When TiNb14Al in P4/mmm is calculated with r2SCAN meta-GGA, the avg. Bader charge (Ti) is 0.94 e, the avg. Bader charge (Nb) is -0.04 e and the avg. Bader charge (Al) is -0.32 e.